DFT results

| Crystal | Symmetry | Theory | Vibrational free energy F_vib at T = 50 K [meV per atom] | Vibrational free energy F_vib at T = 100 K [meV per atom] | Vibrational free energy F_vib at T = 200 K [meV per atom] | Vibrational free energy F_vib at T = 298 K [meV per atom] | Vibrational free energy F_vib at T = 600 K [meV per atom] | Vibrational free energy F_vib at T = 1000 K [meV per atom] |
|---|---|---|---|---|---|---|---|---|
| MnP-type PdGe | Pnma | DFT (r2SCAN) | 27 | 22 | 2 | -31 | -173 | -421 |
| La6PtO12 | R-3, #148 | DFT (r2SCAN) | 51 | 49 | 36 | 15 | -88 | -283 |
| BiIn2SbTe4 | P2/m, #10 | r2SCAN+rVV10 | 12 | 2 | -34 | -82 | -273 | -588 |
| ordered Mg0.25Cd0.75Te | I-42m, #121 | r2SCAN+rVV10 | 20 | 12 | -18 | -60 | -231 | -517 |
| HoAlO3 | Pnma | DFT (r2SCAN) | 75 | 73 | 66 | 53 | -23 | -178 |
| VMn | Pm-3m | DFT (r2SCAN) | 41 | 39 | 28 | 6 | -102 | -304 |
| SrCF | C2/m, #12 | DFT (r2SCAN) | 56 | 53 | 39 | 16 | -97 | -302 |
| Sr3Ga2N4 | Pnna, #52 | DFT (r2SCAN) | 52 | 50 | 37 | 15 | -91 | -288 |
| Rb2Mn(SO4)2·6H2O | P21/c, #14 | r2SCAN+U | 169 | 167 | 158 | 143 | 71 | -67 |
| PtS2 (platinum disulfide) | R-3m, #166 | r2SCAN+rVV10 | 46 | 44 | 32 | 10 | -96 | -296 |
| La3AgSnSe7 | P63 | r2SCAN+rVV10 | 22 | 16 | -9 | -46 | -204 | -472 |
| SrMnGe | P4/nmm, #129 | r2SCAN+rVV10 | 25 | 21 | 0.0 | -33 | -178 | -430 |
| Na2BaCuV2O8 | C2/c, #15 | DFT (r2SCAN) | 64 | 62 | 50 | 31 | -66 | -249 |
| C6H4LiNO3 | C2/c | r2SCAN+rVV10 | 182 | 181 | 175 | 166 | 116 | 11 |
| Ti3SeCl7 | P3, #143 | r2SCAN+U+rVV10 | 35 | 32 | 15 | -12 | -138 | -365 |
| WBrCl3 | P-1, #2 | r2SCAN+U+rVV10 | 30 | 25 | 3 | -30 | -172 | -421 |
| Ni2TiO4 (nickel orthotitanate) | Fd-3m, #227 | r2SCAN+U | 69 | 68 | 61 | 47 | -33 | -193 |
| atacamite copper oxychloride | - | DFT (r2SCAN) | 141 | 140 | 131 | 117 | 42 | -104 |
| Gd3Bi5O12 | I-43m, #217 | DFT (r2SCAN) | 51 | 48 | 33 | 10 | -101 | -304 |
| Li4Be3(PO4)3Cl | P-43n | DFT (r2SCAN) | 99 | 99 | 94 | 83 | 21 | -111 |
| okayamalite (Ca2SiB2O7) | - | DFT (r2SCAN) | 99 | 98 | 93 | 83 | 23 | -108 |
| Rb2SnCl6 | Fm-3m | r2SCAN+rVV10 | 25 | 18 | -8 | -45 | -202 | -470 |
| spinel cadmium chromite | Fd-3m, #227 | r2SCAN+U | 72 | 70 | 63 | 49 | -28 | -186 |
| BaSr5S6 | C2/m, #12 | r2SCAN+rVV10 | 29 | 25 | 5 | -26 | -163 | -405 |
| Hf3Cu4Si2 | P-62m, #189 | DFT (r2SCAN) | 36 | 32 | 16 | -12 | -137 | -362 |
| Ti8ON4 | P-4m2, #115 | DFT (r2SCAN) | 66 | 65 | 58 | 43 | -38 | -202 |
| YAsS3 | Ama2 | r2SCAN+rVV10 | 36 | 31 | 13 | -16 | -147 | -379 |
| NaNbO2 | P63/mmc, #194 | DFT (r2SCAN) | 68 | 67 | 61 | 48 | -28 | -185 |
| Sn5Se7 | C2/m | r2SCAN+rVV10 | 19 | 12 | -16 | -56 | -223 | -505 |
| CaNb2O6 (calcium metaniobate) | Pbcn, #60 | DFT (r2SCAN) | 69 | 68 | 59 | 43 | -41 | -207 |
| BaZnOSe | P3m1, #156 | DFT (r2SCAN) | 33 | 28 | 6 | -26 | -166 | -411 |
| KSrPS4 | Pnma, #62 | r2SCAN+rVV10 | 40 | 35 | 16 | -13 | -143 | -373 |